DFT results

| compound | space group | system | functional | remark | result |
|---|---|---|---|---|---|
| Ge5Si(100) surface | C2/m, monoclinic | 11.9 Å film, hydrogen-capped | LDA | - | E_vac − E_CBM 3.7 eV |
| Li4BaAs2 | R-3m | (10-11) surface, 11.4 Å film | HSE06 | - | ionization potential 3.4 eV |
| Ca3W2N6(101) surface | I4/mmm, tetragonal | 3.8 Å film | r2SCAN+SOC | - | ionization potential 4.8 eV |
| Ge3C2 | Imm2, orthorhombic | neutral vacancy on the Ge sublattice (VGe) (next to 2 C), 30-atom cell, Ge-rich | GGA-PBEsol | doubtful: it relaxed to a cell whose proportions differ from the given one's by over 8% | E_form 0.6 eV |
| InGa5P5As | Cm, monoclinic | substitutional Sn on the P site (SnP) (site 5 of 5), 1 in 15 | r2SCAN+D3(BJ) | - | calculated largest gap near EF 0.277 eV; calculated HOMO-LUMO gap 0.000 eV |
| SiP | R-3m, rhombohedral | freestanding sheet, 1 layer | HSE06+BSE | - | Eb (lowest direct exciton) 0.523 eV; energy of the lowest optically active exciton 2.617 eV |
| LaBSiO5 | P31 | neutral O vacancy (site 3 of 5), 24-atom cell, from the pure elements | GGA-PBEsol | - | E_form 5.8 eV |
| Ti3MoN2 | C2/m | - | OFR2 | - | density of states within about 0.4 eV of the Fermi energy 0.587 states/eV per atom |
| TaNi7 | P-6m2, hexagonal | substitutional Pd on the Ni site (PdNi) (site 1 of 3), 1 in 21 | optB88-vdW | - | density of states within about 0.4 eV of the Fermi energy 1.367 states/eV per atom |
| NdO2(010) surface | C2/m, monoclinic | 6.0 Å film | r²SCAN | - | E_vac − EF 4.0 eV |
| HfRh6Ga | P4/mmm, tetragonal | neutral interstitial O (O_i), 32-atom cell | r2SCAN+D3(BJ)-ATM | - | density of states within about 0.4 eV of the Fermi energy 0.710 states/eV per atom |
| TaW4Mo4 | I4/mmm, tetragonal | - | GGA-PBEsol | - | V/N 16 Å3/atom |